Calculated properties

HSE06 on r2SCAN geometries predicts that a Ga atom (bonded to 4 O at 1.81 to 1.88 Å) in amorphous In-Ga-Zn oxide (In:Ga:Zn = 1:2:1) (defect-free, quenched sample 4) (remark: such values missed their lab check; a learned potential made the glass) has a ⁷¹Ga QCC (C_Q) of 12.8 MHz.
HSE06 on r2SCAN geometries predicts that a Ga atom (neighbours O at 1.83, 1.84 and 1.89 Å; H at 1.65 Å; nearest metal Ga at 3.06 Å; 1.65 Å from the defect) at an O vacancy holding two H (charge 0; as two H on metals; the missing O was bonded to 1 In, 1 Ga and 2 Zn; nearest metals Ga at 1.9 Å, Zn at 2.1 Å, Zn at 3.1 Å, In at 3.3 Å and In at 3.4 Å) in non-crystalline InGaZnO4 formed by cooling at 270 kelvin per picosecond (remark: such values missed their lab check; a learned potential made the glass; includes a lasting rearrangement of the glass) has a ⁷¹Ga QCC (C_Q) of 25.8 MHz and an electric field gradient asymmetry parameter of 0.48.
LAK on r2SCAN geometries gives a Ga atom (bonded to 5 O at 1.86 to 2.03 Å) in amorphous In-Ga-Zn oxide (In:Ga:Zn = 3:1:1) (defect-free, quenched sample 1) (remark: such values missed their lab check; a learned potential made the glass) a ⁷¹Ga QCC (C_Q) of -13.9 MHz.
HSE06 on r2SCAN geometries predicts that a Ga atom (bonded to 4 O at 1.84 to 1.90 Å) (the higher in coupling of 2 such) in In-Ga-O in the amorphous phase (In:Ga at. ratio 1:1) (pristine, quenched model 1) (remark: such values missed their lab check; a learned potential made the glass) has a ⁷¹Ga QCC (C_Q) of -8.5 MHz.
HSE06 on r2SCAN geometries gives a Ga atom (bonded to 5 O; 3.85 Å from the defect) at an O vacancy (charge 0; the missing O was bonded to 3 Ga; nearest metals Ga at 1.7 Å, Ga at 1.9 Å, Ga at 3.1 Å, Ga at 3.2 Å and Ga at 3.7 Å) in non-crystalline Ga2O3 (remark: such values missed their lab check; a learned potential made the glass; includes a lasting rearrangement of the glass) a ⁷¹Ga QCC (C_Q) of 9.4 MHz.
HSE06 on r2SCAN geometries predicts that a Ga atom (with a share of the trapped electrons; neighbours O at 1.84, 1.85 and 1.89 Å; nearest metal Ga at 2.87 Å; 1.67 Å from the defect) at an O vacancy (charge 0; the missing O was bonded to 2 Ga and 1 Zn; nearest metals Ga at 1.6 Å, Ga at 1.7 Å, Zn at 1.8 Å, Ga at 3.7 Å and Zn at 3.9 Å) in amorphous In-Ga-Zn oxide (In:Ga:Zn = 1:3:2) (remark: such values missed their lab check; a learned potential made the glass) has a ⁷¹Ga QCC (C_Q) of -16.3 MHz and an electric field gradient asymmetry parameter of 0.47.
r2SCAN with semicore states gives a Ga atom (bonded to 6 O at 1.90 to 2.13 Å) in amorphous In-Ga oxide (In:Ga = 2:1) (defect-free, quenched sample 2) (remark: such values missed their lab check; a learned potential made the glass) a ⁷¹Ga QCC (C_Q) of 9.4 MHz.
HSE06 on r2SCAN geometries gives a Ga atom (bonded to 4 O; 2.46 Å from the defect) at an O vacancy (charge +2; the missing O was bonded to 2 In and 1 Ga; nearest metals In at 2.2 Å, Ga at 2.5 Å, In at 2.5 Å, Zn at 3.4 Å and In at 3.9 Å) in amorphous In-Ga-Zn oxide (In:Ga:Zn = 1:1:2) (remark: such values missed their lab check; a learned potential made the glass; includes a lasting rearrangement of the glass) a ⁷¹Ga QCC (C_Q) of -22.6 MHz.
LAK on r2SCAN geometries gives a Ga atom (bonded to 4 O; 3.71 Å from the defect) at an O vacancy (charge 0; the missing O was bonded to 1 In and 2 Ga; nearest metals Ga at 1.6 Å, Ga at 1.7 Å, In at 2.2 Å, In at 3.3 Å and Ga at 3.5 Å) in amorphous In-Ga oxide (In:Ga = 1:2) (remark: such values missed their lab check; a learned potential made the glass) a ⁷¹Ga QCC (C_Q) of -10.6 MHz.
LAK on r2SCAN geometries predicts that a Ga atom (neighbours O at 1.78, 1.90, 1.93 and 1.97 Å; nearest metal Ga at 2.84 Å; 2.37 Å from the defect) at an O vacancy (charge +2; the missing O was bonded to 1 Ga and 2 Zn; nearest metals Zn at 1.9 Å, Ga at 2.4 Å, Zn at 2.5 Å, Ga at 2.8 Å and Zn at 3.6 Å) in non-crystalline In–Ga–Zn oxide with [In]:[Ga]:[Zn] = 1:3:6 (remark: such values missed their lab check; a learned potential made the glass; the sign means little, as η is near 1) has a ⁷¹Ga QCC (C_Q) of 29.6 MHz and an electric field gradient asymmetry parameter of 0.97.
r2SCAN with semicore states gives a Ga atom (bonded to 4 O at 1.82 to 1.90 Å) (the higher in coupling of 2 such) in non-crystalline In–Ga–Zn oxide with [In]:[Ga]:[Zn] = 2:3:1 (pristine, quenched model 1) (remark: such values missed their lab check; a learned potential made the glass) a ⁷¹Ga QCC (C_Q) of 14.3 MHz.
LAK on r2SCAN geometries gives a Ga atom (bonded to 4 O; 3.57 Å from the defect) at interstitial H (charge +1; as a hydroxyl; nearest metals Ga at 2.2 Å, Ga at 2.3 Å, Ga at 2.6 Å, Ga at 2.8 Å and Ga at 3.4 Å) in amorphous Ga-Zn oxide (Ga:Zn = 2:1) (remark: such values missed their lab check; a learned potential made the glass) a ⁷¹Ga QCC (C_Q) of 22.6 MHz.